Calculated properties

a-InGaZnO4 model prepared by cooling at 3 K/ps, O atom (bonded to 1 In, 1 Ga and 1 Zn; 2.86 Å from the defect) at an O vacancy holding one H (charge -1; as H on metal; the missing O was bonded to 1 In, 1 Ga and 2 Zn; nearest metals Ga at 1.7 Å, Zn at 1.9 Å, In at 2.4 Å, Zn at 2.5 Å and Ga at 3.5 Å)
functional: r²SCAN
remark: not checked against measurements; a learned potential made the glass; it may ionize in a larger cell; metals trap two of the electrons, and in HSE06 such forms are almost never as stable as charge +1; without the cell's charged background, about 0.2 eV higher per unit of positive charge; with the core hole its sign may differ
initial-state O 1s binding energy relative to the average for oxygen in the defect-free film: -0.65 eV
initial-state oxygen 1s core-electron binding energy minus that of the same atom without the defect: -0.42 eV